Calculated properties

Compound	Symmetry	Theory	Remark	Net magnetic moment [μB/atom]
cubic BaB6	Pm-3m, no. 221	DFT (r2SCAN)	-	0.0
monoclinic Na4WSe4S	P21, no. 4	DFT (r2SCAN)	-	0.0
monoclinic PbSn2	C2/m, no. 12	DFT (r2SCAN)	-	0.0
monoclinic SrSb2	P21/m, no. 11	r²SCAN+rVV10	-	0.0
rhombohedral La5Ir3	R-3m, no. 166	DFT (r2SCAN)	the magnetic order is undecided	0.1
orthorhombic BaAcGe3	Fmmm, no. 69	hybrid DFT (HSE06)	-	0.0
triclinic VMoCoAgZnSi	P1, no. 1	DFT (r2SCAN)	the magnetic order is undecided	0.0
rhombohedral HfCo3B2	R-3m, no. 166	DFT (r2SCAN)	-	0.0